First-principles data

* β-ZrF4(100) carrying one extra ZrF4 formula unit, reaction Zr* + 4 F* + CH4(g) → ZrF3(CH3)(g) + HF(g) at the added Zr atom (originally bonded to 6 F), 1.54 nm² cell: HSE06-D3(BJ)//r2SCAN+rVV10 (remark: r2SCAN+rVV10 missed its lab check on which materials etch) energy change of the overall reaction per etched atom 3.89 eV
* amorphous InGaZnO4 quenched at 3 K/ps, Zn atom (bonded to 5 O at 1.96 to 2.21 Å), defect-free, quenched sample 7: r2SCAN with semicore states (remark: such values missed their lab check; a learned potential made the glass) ⁶⁷Zn quadrupolar coupling constant C_Q -23.9 MHz
* amorphous Ga-Zn oxide (Ga:Zn = 5:1), Ga atom (neighbours O at 1.85, 1.88 and 1.90 Å; nearest metal Ga at 2.97 Å; 1.68 Å from the defect) with the most spin in its sphere at an O vacancy (charge +1; the missing O was bonded to 3 Ga; nearest metals Ga at 1.7 Å, Ga at 1.8 Å, Ga at 2.3 Å, Ga at 3.4 Å and Ga at 3.4 Å): r²SCAN (remark: not checked against measurements; a learned potential made the glass; this method's Ga and In couplings were 30 to 70% too small in two measured radicals; the isotropic part lacks core polarization; this form is never the stable one in HSE06) ⁶⁹Ga isotropic hyperfine coupling constant 2087 MHz, ⁶⁹Ga principal HFCC (smallest in magnitude) 2017 MHz, intermediate-magnitude principal component of the gallium-69 hyperfine interaction 2020 MHz, largest-magnitude principal value of the ⁶⁹Ga hyperfine tensor 2224 MHz
* rock salt AlN with Ca on 16.7% of the cation sites and Ta on 8.33% of the cation sites, stress-free, one quasi-random Al36Ca8Ta4N48 cell: LDA (remark: the same calculation in r2SCAN+rVV10 missed its lab check) total energy relative to the wurtzite structure 158.4 meV per formula unit
* Nb (Im-3m, #229), in shear on (123) along [-1-11], other stresses relaxed: PBEsol (remark: not checked against measurements) shear strain (engineering) at peak stress 21 %
* a-In–Ga–Zn–O with cation ratio In:Ga:Zn = 2:1:1, O atom (bonded to 4 In; 3.95 Å from the defect) at an O vacancy (charge +2; the missing O was bonded to 1 In, 1 Ga and 2 Zn; nearest metals Zn at 1.9 Å, Ga at 2.0 Å, In at 2.0 Å, Zn at 2.7 Å and Zn at 3.7 Å): HSE06 on r2SCAN geometries (remark: such values missed their lab check; a learned potential made the glass; includes a lasting rearrangement of the glass) ¹⁷O quadrupolar coupling constant C_Q 3.04 MHz
* aqueous complexation of the [Zn(H3SiO4)(H2O)5]⁺ cation by the H3SiO4⁻ anion to produce [Zn(H3SiO4)2(H2O)3] + 2 H2O, ligand, in any protonation state: silicate: ωB97M-V/C-PCM//B3LYP-D4 with no outer waters (remark: the same calculation in ωB97M-V/SMD missed its lab check) log₁₀ K_bind (25 °C) 11.9
* AlN(0001) with its topmost Al atoms 75% NH2-capped and 25% NH3-capped, following MoOCl4 chemisorption via N-H* + MoOCl4 → N-MoOCl3* + HCl, reaction MoOCl3* + H2 → MoHOCl2* + HCl, 1.00 nm² cell, gas at 10 Pa: transition-state theory on r2SCAN+rVV10 (remark: not checked against measurements; the polar slab has an unscreened field; the precursor's own reaction is doubtful; the reference surface relaxed to a lower form) base-10 logarithm of the per-site net rate in s⁻¹ at 150 °C, assuming no competing reactions -11.0, base-10 logarithm of the per-site net rate in s⁻¹ at 250 °C, assuming no competing reactions -7.8, base-10 logarithm of the per-site net rate in s⁻¹ at 350 °C, assuming no competing reactions -5.7, base-10 logarithm of the per-site net rate in s⁻¹ at 450 °C, assuming no competing reactions -4.3
* hydroxylated (101) surface of α-cristobalite SiO2, 4.9 OH nm⁻², all single silanols, reaction O-H* + MoOCl4 → O-MoCl4(OH)* (addition across a double bond), 1.63 nm² cell: rev-vdW-DF2//r2SCAN+rVV10 (remark: not checked against measurements) adsorption energy before reaction (negative if bound) -0.76 eV, reaction energy from separated reactants to product -0.30 eV
* reaction 1/2 [RhCl(CO)2]2(g) + 1/4 Si2H6(g) → Rh(s) + 1/2 SiCl2(g) + 2 CO(g) + 3/4 H2(g): ωB97M-V with measured sublimation enthalpies (remark: this method missed its lab check) enthalpy of reaction at 298 K 0.40 eV
* gas-phase dissociative electron attachment e⁻ + GaMe2(SiMe3) → GaMe2 + SiMe3⁻: PBE0-D3(BJ)//ωB97X-D3(BJ) (remark: not checked against measurements) thermodynamic threshold energy at 0 K 2.13 eV
* fully oxygen-covered TiN(111), with the O adatoms extending the N sublattice and a third of them carrying H, S atom (in CH3O3S, which has no bond to the surface; bonded to 3 O and C; accepting an H bond from O) of reacted MeSO3H (split into CH3O3S (with no bond to the surface) and H (on O)), coverage 1.08 per nm²: r2SCAN ΔSCF on r2SCAN+rVV10 geometries (remark: not checked against measurements; an idealized termination; other products may be lower) initial-state part of the S 2p3/2 shift (relative to S bonded to 3 O and C in gaseous MeSO3H, after adding the adsorbate-free surface's work function) -1.30 eV
* antipolar Pbca HfO2 (100) slab in vacuum (6 cation layers), indexed on a 10.0 × 5.2 × 5.0 Å cell, in-plane lattice relaxed, with areas as cut, bare: one-shot HSE06 on r2SCAN+rVV10 orbitals and geometries (remark: this method missed its lab check; the k-mesh can miss a band edge) ionization energy from the bulk VBM averaged over both surfaces 8.83 eV
* aqueous-phase reaction of OH⁻ with Si(OH)3-SiH3 (Si cluster model) that breaks the Si-Si bond, no further explicit waters, etchant at 1 mol/L, associative path: LC-ωPBE-D3(BJ)/SMD//B3LYP-D4 (remark: this method missed its lab check; with so few waters the separated reactants lie too high, so the etchant seems too reactive) overall free-energy barrier ΔG‡ (25 °C, largest climb from the reactants or any earlier minimum) 56.2 kJ/mol, log10 of the Eyring rate constant per bond (s⁻¹) at 25 °C and 1 M etchant 2.9
* gaseous BCl2(OH), name: dichloro(hydroxy)borane: r2SCAN-D4//ωB97X-D3(BJ) (remark: not checked against measurements) vertical ionization energy 11.27 eV, adiabatic IE 10.95 eV
* Al adsorbed on free-standing monolayer 1T-ZrSe2: dielectric-dependent range-separated hybrid r2SCAN (remark: a further charge may be stable) stable charge state at midgap Fermi level 1 e, maximum stable charge state 2 e, minimum stable defect charge q_min 0.00 e
* the aqueous equilibrium [InCl(H2O)5]²⁺ ⇌ [InCl(OH)(H2O)4]⁺ + H⁺: PBE0-D3(BJ)/SMD//B3LYP-D4 with 12 explicit outer waters (remark: the same calculation in ωB97M-V/SMD missed its lab check; the method's mean absolute error on like measurements is 2.2 log units) acid dissociation constant (pKa) at 25 °C 2.2
* A15 Mo3Ge (Pm-3n), r2SCAN structure: HSE06 Sharvin conductance per unit area through the (001) plane 0.818 ×10¹⁵ S/m², Sharvin conductance per unit area through the (110) plane 0.783 ×10¹⁵ S/m², Sharvin conductance per unit area through the (111) plane 0.785 ×10¹⁵ S/m²
* Ru(CH3)(CO)2_ads on ruthenium (0001): rev-vdW-DF2 net QTAIM charge on the adsorbate -0.84 e, work function change upon adsorption at one adsorbate per 1.02 nm² 0.00 eV, highest-frequency harmonic mode of the adsorbate 3057 cm^-1
* an isolated pair of neutral Ar and Pd atoms, lowest electronic state found, head-on collision, by centre-of-mass energy: scalar-relativistic LDA (remark: not checked against measurements) minimum internuclear distance at a collision energy of 1000 eV 0.570 Å, minimum internuclear distance at a collision energy of 3000 eV 0.3893 Å
* Ta(CH3)3Cl2* + AlCl3* -> Ta(CH3)3Cl* + AlCl4* on Al-terminated Al3Ta (110): optB88-vdW//rev-vdW-DF2 (remark: this method puts whole depositions too far uphill; an adsorbed state has a lower form, perhaps behind a barrier) reaction energy at infinite separation of the adsorbed species -1.46 eV
* gaseous CoCp(C2H4)2, name: (cyclopentadienyl)bis(ethylene)cobalt: B2GP-PLYP-D3(BJ)//ωB97X-D3(BJ) (remark: not checked against measurements; the double hybrid and the other functionals disagree; spin-contaminated) adiabatic IE 7.62 eV
* a-In–Ga–Zn–O with cation ratio In:Ga:Zn = 1:3:6, In atom (neighbours O at 2.06, 2.07, 2.13, 2.28 and 2.62 Å; nearest metal Zn at 3.10 Å; 2.89 Å from the defect) at interstitial H (charge +1; as a hydroxyl; nearest metals Zn at 2.4 Å, Zn at 2.5 Å, Zn at 2.7 Å, Ga at 2.9 Å and In at 2.9 Å): r2SCAN ΔSCF (remark: not checked against measurements; a learned potential made the glass; without the cell's charged background, about 0.2 eV higher per unit of positive charge) XPS chemical shift ΔE_b of the In 3d level relative to its mean in the defect-free film 0.67 eV
* Ti2Rh (I4/mmm, #139), (001) top surface, current along [100], single crystal with fully diffuse surfaces: r2SCAN + a Boltzmann size-effect model (remark: not checked against measurements; its bulk resistivity comes from a calculation that missed its lab check) electrical resistivity as a 5 nm thin film at 295 K 17.8 μΩ·cm, electrical resistivity as a 10 nm thin film at 295 K 13.3 μΩ·cm, electrical resistivity as a 20 nm thin film at 295 K 10.7 μΩ·cm